DFT results

Q: What does RPBE ΔSCF on r²SCAN+rVV10 geometries give for a Cl atom (in C10H9ClHf; bonded to Hf, and to 3 Mo of the surface) of reacted HfCp2Cl2 (split into C10H9ClHf (on Mo), H (on Mo) and Cl (on Mo)) on clean (110) surface of molybdenum (surface coverage 0.89 nm⁻²) (remark: its lab check passed, but had no case like this; other products may be lower)?
A: The Fermi-referenced Cl 2p3/2 XPS binding energy calibrated to a single measured peak is 199.75 eV.

Q: What does r²SCAN ΔSCF on r²SCAN+rVV10 geometries give for a Cl atom (in Cl3Si; bonded to Si, and to Hf of the surface; one of 2 alike) of the adsorbed product of the step O-H* + SiCl4 → O-SiCl3* + HCl on hydroxylated monoclinic HfO2(-111), with 2.3 terminal OH and 2.3 bridging OH per nm² (coverage 0.76 per nm²) (remark: its lab check passed, but had no case like this; the product may have lower forms)?
A: The E<sub>B</sub>(Cl 2p3/2) (adsorbate-free surface E<sub>vac</sub> = 0, calibrated to one experimental line) is 204.41 eV.

Task: estimate the PBEsol ΔSCF on r²SCAN+rVV10 geometries result for a Cl atom (in Cl3Hf; bonded to Hf; accepting an H bond from N; one of 3 alike) of the adsorbed product of the step N-H* + HfCl4 → N-HfCl3* + HCl on θ-TaN(0001), with a full layer of NH in the places of the next N (surface coverage 1.12 nm⁻²) (remark: its lab check passed, but had no case like this; an idealized termination; the slab is probably too thin, so it may be 0.4 eV off; the product may have lower forms).
Answer: Fermi-referenced Cl 2p3/2 XPS binding energy calibrated to a single measured peak 198.11 eV

Q: What does r²SCAN ΔSCF on r²SCAN+rVV10 geometries give for a Cl atom (bonded to 3 Ru of the surface; one of 2 alike) of the adsorbed product of the step TiCl3* → TiCl2* + Cl* (earlier: TiCl4 dissociates at its bond to Cl) on clean (0001) surface of ruthenium (surface coverage 0.99 nm⁻²) (remark: its lab check passed, but had no case like this; the product may have lower forms)?
A: The Fermi-referenced Cl 2p3/2 XPS binding energy calibrated to a single measured peak is 198.85 eV.

Q: What does PBEsol ΔSCF on r²SCAN+rVV10 geometries give for a Cl atom (bonded to 3 Rh of the surface) of reacted AlCl3 (split into AlCl2 (on Rh) and Cl (on Rh)) on clean (111) surface of rhodium (surface coverage 1.01 nm⁻²) (remark: its lab check passed, but had no case like this; other products may be lower)?
A: The Fermi-referenced Cl 2p3/2 XPS binding energy calibrated to a single measured peak is 198.87 eV.

Q: What does r²SCAN ΔSCF on r²SCAN+rVV10 geometries give for a Cl atom (in ClSi; bonded to Si) of reacted SiCl2 (split into ClSi (on Ni and Si) and Cl (on Si)) on clean (010) face of orthorhombic NiSi (Pnma, shortest axis b) (surface coverage 0.89 nm⁻²) (remark: its lab check passed, but had no case like this; the thin slab distorts; the surface is metastable, as it has a lower form; other products may be lower)?
A: The Fermi-referenced Cl 2p3/2 XPS binding energy calibrated to a single measured peak is 198.52 eV.

Q: What does r²SCAN ΔSCF on r²SCAN+rVV10 geometries give for a Cl atom (bonded to B) of intact adsorbed BCl3 on Ir(111), with a quarter layer of O in fcc hollows (2×2) (coverage 0.98 per nm²) (remark: its lab check passed, but had no case like this; partly dissociated, with a bond stretched by over 18%; a bond of the surface opens)?
A: The Fermi-referenced Cl 2p3/2 XPS binding energy calibrated to a single measured peak is 198.44 eV.

Task: estimate the r²SCAN ΔSCF on r²SCAN+rVV10 geometries result for a Cl atom (bonded to Si; Cl-Si 2.08 Å) of intact adsorbed SiCl4 on clean amorphous InGaZnO<sub>4</sub> (surface coverage 0.86 nm⁻²) (remark: its lab check passed, but had no case like this; one small patch, and a learned potential made the glass; at best metastable, as a reacted form is lower).
Answer: E<sub>B</sub>(Cl 2p3/2) (adsorbate-free surface E<sub>vac</sub> = 0, calibrated to one experimental line) 204.72 eV

Task: estimate the HSE06 ΔSCF on r²SCAN+rVV10 geometries result for a Cl atom (in Cl3HfMgO; bonded to Hf; accepting an H bond from O; one of 2 alike) of the adsorbed product of the step Mg-O-H* + HfCl4 → Mg-O-HfCl3* + HCl (earlier: MgCp2 binds at O-H and loses Cp as CpH, then H2O replaces the grafted group's Cp with OH, releasing CpH) on hydroxylated α-cristobalite SiO<sub>2</sub>(101) (single silanols, 4.9 OH/nm²) (surface coverage 0.61 nm⁻²) (remark: its lab check passed, but had no case like this; the product may have lower forms).
Answer: E<sub>B</sub>(Cl 2p3/2) (adsorbate-free surface E<sub>vac</sub> = 0, calibrated to one experimental line) 205.14 eV

Q: What does PBEsol ΔSCF on r²SCAN+rVV10 geometries give for a Cl atom (in ClMoO2; bonded to Mo) of the adsorbed product of the step O-H* + MoO2Cl2 → O-MoO2Cl* + HCl on OH/Si(111) (1 ML, atop) (surface coverage 0.87 nm⁻²) (remark: its lab check passed, but had no case like this; an idealized termination; the product may have lower forms; less sure, as electrons probably drifted into a level that the hole pulls down)?
A: The E<sub>B</sub>(Cl 2p3/2) (adsorbate-free surface E<sub>vac</sub> = 0, calibrated to one experimental line) is 204.08 eV.

Task: estimate the PBEsol ΔSCF on r²SCAN+rVV10 geometries result for a Cl atom (bonded to Mo; one of 2 alike) of intact adsorbed MoOCl4 on bare α-Al2O3(0001) (coverage 0.73 per nm²) (remark: its lab check passed, but had no case like this; partly dissociated, with a bond stretched by over 18%; a bond of the surface opens; less sure, as electrons probably drifted into a level that the hole pulls down; a charge-transfer final state, so the main line may lie higher).
Answer: E<sub>B</sub>(Cl 2p3/2) (adsorbate-free surface E<sub>vac</sub> = 0, calibrated to one experimental line) 204.13 eV

Q: What does PBEsol ΔSCF on r²SCAN+rVV10 geometries give for a Cl atom (bonded to Ta, and to Ti of the surface; one of 4 alike) of intact adsorbed TaCl5 on pristine TiN (100) facet (surface coverage 0.86 nm⁻²) (remark: its lab check passed, but had no case like this)?
A: The Fermi-referenced Cl 2p3/2 XPS binding energy calibrated to a single measured peak is 199.28 eV.

Q: What does RPBE ΔSCF on r²SCAN+rVV10 geometries give for a Cl atom (in Cl3MoO; bonded to Mo) of reacted MoOCl4 (split into Cl3MoO (on Cu) and Cl (on Cu)) on clean (111) surface of copper (surface coverage 1.14 nm⁻²) (remark: its lab check passed, but had no case like this; other products may be lower; a charge-transfer final state, so the main line may lie higher)?
A: The Fermi-referenced Cl 2p3/2 XPS binding energy calibrated to a single measured peak is 197.77 eV.

Task: estimate the HSE06 ΔSCF on r²SCAN+rVV10 geometries result for a Cl atom (in BCl2; bonded to B, and to Al of the surface) of reacted BCl3 (split into BCl2 (on Al and N) and Cl (on Al)) on pristine AlN (10-10) facet (surface coverage 1.08 nm⁻²) (remark: its lab check passed, but had no case like this; other products may be lower).
Answer: E<sub>B</sub>(Cl 2p3/2) (adsorbate-free surface E<sub>vac</sub> = 0, calibrated to one experimental line) 206.24 eV

Q: What does r²SCAN ΔSCF on r²SCAN+rVV10 geometries give for a Cl atom (bonded to 2 Zn of the surface; one of 2 alike) of the adsorbed product of the step HfCl3* → HfCl2* + Cl* (earlier: HfCl4 dissociates at its bond to Cl) on bare (10-10) facet of hexagonal wurtzite ZnO (surface coverage 0.75 nm⁻²) (remark: its lab check passed, but had no case like this; the product may have lower forms)?
A: The E<sub>B</sub>(Cl 2p3/2) (adsorbate-free surface E<sub>vac</sub> = 0, calibrated to one experimental line) is 204.22 eV.

Q: What does PBEsol ΔSCF on r²SCAN+rVV10 geometries give for a Cl atom (bonded to Si of the surface) of reacted MoO2Cl2 (split into ClMoO2 (on Ge and Si) and Cl (on Si)) on clean p(2×2)-reconstructed Si<sub>0.5</sub>Ge<sub>0.5</sub>(100) surface with asymmetric dimers (surface coverage 0.82 nm⁻²) (remark: its lab check passed, but had no case like this; one random arrangement of the alloy; other products may be lower)?
A: The E<sub>B</sub>(Cl 2p3/2) (adsorbate-free surface E<sub>vac</sub> = 0, calibrated to one experimental line) is 203.53 eV.